Task: estimate the HSE12s result for In3AlP2Sb2 (Pm).
Answer: calculated band gap 0.64 eV